First-principles data

a (001)-oriented yellow TlI surface (top layer a half layer of TlI, then TlI, from the bulk band edges) was studied in HSE, where its electron affinity equals 3.17 eV. In experiments on TlI (Cmcm), the electron affinity is 3 eV (p-type).
a (010)-oriented SrCu$_4$S$_3$ surface in Cmcm (top layer Sr, then 2 S, from the bulk band edges) was studied in r²SCAN, where its electron affinity equals 3.08 eV.
Within r²SCAN+rVV10, a (0001)-oriented W$_2$Se$_3$S surface in P$\bar{6}$m2 (top layer Se, then W, Se and S, from the bulk band edges) is found to have an electron affinity of 4.48 eV.
Within HSE, a (100)-oriented orthorhombic Sr$_2$VO$_4$ surface (top layer O, then Sr, SrO, SrO, VO, O, O, VO, SrO, SrO, Sr, O, SrO$_2$, V, O, O, V and SrO, from the bulk band edges) (remark: The ionisation energy lies outside the usual range, so it may be wrong) is found to have an electron affinity of -0.04 eV.
A (110) slab of high-pressure clinoenstatite (MgSiO$_3$) (top layer O, then Mg, from the bulk band edges) was studied in r²SCAN, where its electron affinity equals 2.16 eV.
a (112)-oriented MgCdTe$_2$ surface in P$\bar{4}$m2 (top layer MgCdTe$_2$, then MgCdTe$_2$, from the bulk band edges) was studied in r²SCAN+rVV10, where its electron affinity equals 3.81 eV.
a (110)-oriented Sr$_2$SiO$_3$Cl$_2$ surface in I4/m (top layer a half layer of Cl, then 2 O, from the bulk band edges) was studied in HSE, where its electron affinity equals 1.59 eV.
Within HSE, a (001)-oriented CaTiN$_2$ surface in Pmmn (top layer Ca, then N, from the bulk band edges) is found to have an electron affinity of 1.62 eV.
a (101)-oriented BaBiO$_2$Cl surface in Cmcm (top layer O, then BaBiCl, from the bulk band edges) was studied in HSE, where its electron affinity equals 1.22 eV.
Within r²SCAN, a (10$\bar{1}$1)-oriented CaP surface in P$\bar{6}$2m (top layer a half layer of Ca, then CaP, from the bulk band edges) is found to have an electron affinity of 2.13 eV.
The (010) surface of BiMgO3 in P21/c (ending in O over 2 O, from the bulk band edges) was studied in HSE, where its electron affinity equals 3.97 eV.
The (01-1) surface of BaCr2(P2O7)2 in P-1 (ending in O (out of CrO) over Cr (out of CrO) and O, from the bulk band edges) was studied in r²SCAN+U, where its electron affinity equals 3.12 eV.
A (110) slab of reidite (ZrSiO$_4$) (top layer 2 O, then ZrSi, from the bulk band edges) was studied in HSE, where its electron affinity equals 2.59 eV.
a (10$\bar{1}$1)-oriented skutterudite Co$_2$Ge$_3$S$_3$ surface (top layer GeS$_2$, then Ge, from the bulk band edges) was studied in HSE, where its electron affinity equals 3.66 eV.
Within r²SCAN, a (0001)-oriented Ca$_3$Cu$_2$Zn$_2$As$_4$ surface in P$\bar{3}$m1 (top layer Zn, then As, from the bulk band edges) is found to have an electron affinity of 3.55 eV.
a (011)-oriented K$_2$ReOCl$_5$ surface in Pnma (top layer KCl, then Cl and O, from the bulk band edges) was studied in r²SCAN+rVV10, where its electron affinity equals 4.13 eV.